GGA-PBEsol predicts that MgY3N [Pm-3m] (+1.5% biaxial strain in the (001) plane) has a volume of 22.9 Å³ per atom.
PBEsol+SOC gives TaAu2 [P6/mmm] an elastic constant C13 of 116.3 GPa, an elastic constant C33 of 422.9 GPa, an elastic constant C44 of 42.86 GPa, a Poisson's ratio (Hill average) of 0.351, a longitudinal speed of sound in a polycrystal of 4.092 km/s and a transverse speed of sound in a polycrystal of 1.959 km/s.